Ca6AuZn5 (Cmmm) was studied in DFT-PBEsol (remark: without LO-TO splitting), where its highest-frequency Γ mode without LO–TO splitting equals 206 cm-1. Within PET-OMat-S (machine-learned potential), the Hf-In compound Hf5In (P4/mmm) (remark: without LO-TO splitting) is found to have a highest-frequency Γ mode without LO–TO splitting of 129 cm-1. the Ti-Ir-Pd-Cu compound TiIrPdCu (F-43m) was studied in DFT-PBEsol (remark: without LO-TO splitting), where its highest-frequency Γ mode without LO–TO splitting equals 237 cm-1. the titanium cobalt nickel silicide Ti2CoNi2Si4 (P3m1) was studied in DFT-PBEsol (remark: without LO-TO splitting), where its highest-frequency Γ mode without LO–TO splitting equals 361 cm-1. Within DFT-PBEsol, the Sc-Pt-Ni-Ga compound ScPtNiGa (P6_3mc) (remark: without LO-TO splitting) is found to have a highest-frequency Γ mode without LO–TO splitting of 238 cm-1. Ag5Cu3 (I4mm) was studied in MACE-MPA-0 (machine-learned potential) (remark: without LO-TO splitting), where its highest-frequency Γ mode without LO–TO splitting equals 182 cm-1. SnGeSSe (P2_1/m) was studied in DFT (LDA) (remark: without LO-TO splitting), where its highest-frequency Γ mode without LO–TO splitting equals 271 cm-1. Within DFT-PBEsol, the strontium ruthenium copper oxide Sr2RuCuO6 (I4/m) (remark: without LO-TO splitting) is found to have a highest-frequency Γ mode without LO–TO splitting of 621 cm-1. Within DFT-PBEsol, the mercury zinc telluride HgZn3Te4 (Cm) (remark: without LO-TO splitting) is found to have a highest-frequency Γ mode without LO–TO splitting of 186 cm-1. the cadmium tin iodide CdSn2I6 (C2/m) was studied in rVV10 (remark: without LO-TO splitting), where its highest-frequency Γ mode without LO–TO splitting equals 131 cm-1. Within PET-OMat-S (machine-learned potential), the Fe-Co compound FeCo3 (I4/mmm) (remark: without LO-TO splitting) is found to have a highest-frequency Γ mode without LO–TO splitting of 284 cm-1. Within SevenNet-l3i5 (machine-learned potential), the Nb-W-Mo compound Nb4W5Mo (P4/mmm) (remark: without LO-TO splitting) is found to have a highest-frequency Γ mode without LO–TO splitting of 208 cm-1.